Computed values

With DFT-PBEsol, we obtain for Ba2Mg4PbSn3 (space group P-4m2) a density of states within about 0.2 eV of the Fermi level of 0.202 states/eV per atom.
With DFT-PBEsol, we obtain for Bi3O (space group P6_3/mcm) (remark: doubtful) a density of states within about 0.2 eV of the Fermi level of 0.302 states/eV per atom.
Calculations on Cu3Rh5 (space group Cmmm) (lattice parameters set to Pt5Cu3 values) with DFT-PBEsol yield a density of states within about 0.2 eV of the Fermi level of 1.575 states/eV per atom, a shear modulus (Hill average) of 67.00 GPa, a Young's modulus (Hill average) of 177.0 GPa, a Poisson's ratio (Hill average) of 0.321, a longitudinal speed of sound in a polycrystal of 4.886 km/s and a transverse speed of sound in a polycrystal of 2.509 km/s.
Calculations on MnNi2Zr2 (space group Immm) with DFT-r2SCAN yield a density of states within about 0.2 eV of the Fermi level of 0.969 states/eV per atom, a spin polarisation near the Fermi level of -16.93 % and a largest spin moment on one atom of 3.597 μB.
Calculations on CuNi3Pt4 (space group I4/mmm) with BEEF-vdW yield a density of states within about 0.2 eV of the Fermi level of 1.192 states/eV per atom, a spin polarisation near the Fermi level of -48.84 % and a largest spin moment on one atom of 0.790 μB.
Calculations on AuC2GeHf4 (space group P-6m2) (+1.5% (0001) biaxial strain) with DFT-HSE06 yield a density of states within about 0.2 eV of the Fermi level of 0.377 states/eV per atom, an energy relative to the unstrained cell of 6.837 meV/atom and a mean in-plane stress, positive in tension of 4.600 GPa.
Calculations on Br2Cl4KMoRb (space group C2) (uniaxial [001] strain of -2.4%) with DFT-PBEsol yield a density of states within about 0.2 eV of the Fermi level of 0.592 states/eV per atom, a spin polarisation near the Fermi level of 100 %, a largest spin moment on one atom of 1.423 μB, an energy relative to the unstrained cell of 0.942 meV/atom and a uniaxial stress, positive in tension of -0.445 GPa.
With DFT-r2SCAN, we obtain for GaPtV6 (space group Pm-3) a density of states within about 0.2 eV of the Fermi level of 1.157 states/eV per atom.
Calculations on Co2PtNi (space group P4/mmm) (-2.4% biaxial strain in the (001) plane, other dimensions held) with DFT-PBEsol yield a density of states within about 0.2 eV of the Fermi level of 0.985 states/eV per atom, a mean Fermi velocity of 3.481 10⁵ m/s, a spin polarisation near the Fermi level of -54.92 %, a largest spin moment on one atom of 1.711 μB, an energy relative to the unstrained cell of 25.66 meV/atom and a mean in-plane stress, positive in tension of -15.16 GPa.
Calculations on Mn3Nb5 (space group P4/mmm) with DFT (LDA) yield a density of states within about 0.2 eV of the Fermi level of 0.548 states/eV per atom.
With DFT-r2SCAN, we obtain for SiW2 (space group P-31m) (-2% (0001) biaxial strain) a density of states within about 0.2 eV of the Fermi level of 0.382 states/eV per atom, an energy relative to the unstrained cell of 7.122 meV/atom and a mean in-plane stress, positive in tension of -2.807 GPa.
Calculations on Al2NiRu4W (space group R-3m) (+1.2% (10-10) biaxial strain) with DFT-HSE06 yield a density of states within about 0.2 eV of the Fermi level of 0.455 states/eV per atom, an energy relative to the unstrained cell of 5.880 meV/atom and a mean in-plane stress, positive in tension of 5.760 GPa.